{"formula": "WMoS₃Se", "sg": "P3m1", "case": "neutral W on the Mo site, simulation box of 24 atoms", "xc": "PBE0@PBE", "calculated widest gap in the density of states around EF [eV]": 1.898, "calculated energy separation between the highest filled and lowest empty states [eV]": 1.898}
{"formula": "Mo₄SSe₇", "sg": "P3m1", "xc": "r2SCAN+D3(BJ)", "calculated widest gap in the density of states around EF [eV]": 0.681, "calculated energy separation between the highest filled and lowest empty states [eV]": 0.681}
{"formula": "Ga₆P₅As", "sg": "Cm", "case": "Sn atom occupying a Ga lattice site (site 5 of 6), on 1 of 18 sublattice sites", "xc": "LDA", "calculated widest gap in the density of states around EF [eV]": 0.434, "calculated energy separation between the highest filled and lowest empty states [eV]": 0.000}
{"formula": "Ge₃Si₃N₈", "sg": "P6̄", "case": "neutral vacant Ge site, simulation box of 42 atoms", "xc": "HSE06@PBE", "calculated widest gap in the density of states around EF [eV]": 2.425, "calculated energy separation between the highest filled and lowest empty states [eV]": 0.941, "total spin magnetic moment of the cell [μB]": 4, "maximum site-projected spin moment [μB]": 0.344}